formula  case  method  result
water-solvated [Cu(C6H12NO4)(H2O)] complex  roughly tetrahedral, singlet, ligand bound by 1 alcohol OH, 1 amine N and 1 carboxyl O, protonated at alcohol O and coordinated alcohol O; ligand, in any protonation state: bicinate  B3LYP-D4/C-PCM with no outer waters  Cu–O coordination distance for the bound carboxyl group 2.024 angstrom; length of the bond between Cu and the amine N of the ligand 2.252 angstrom; bond length from Cu to the ligand's alcohol OH 2.353 Å; r(Cu–O_water) 2.028 angstrom
aqueous [Cu(C3H3O4)(H2O)2]  distorted T-shaped, singlet, ligand bound by 1 carboxyl O, protonated at carboxyl O; ligand, in any protonation state: malonate  B3LYP-D4/C-PCM with no outer waters  Cu–O coordination distance for the bound carboxyl group 1.924 angstrom; distance from Cu to the nearest coordinated water oxygen 1.969 angstrom; longest Cu–water bond distance 2.347 angstrom